Computed values

r²SCAN run on V_Si near the interface in SiO2/4H-SiC model 3, with SiO2 on both polar faces, d = 0.6 Å into 4H-SiC at interface 1 (Si face (0001) facing SiO2), bonds to 3 C + 1 O (remark: one site in one model; a metastable level in HSE06; includes a wider rearrangement of the stack; the same calculation in HSE06 missed its lab check) finished: transition level above valence band of 4H-SiC (-1/-2) = 1.56 eV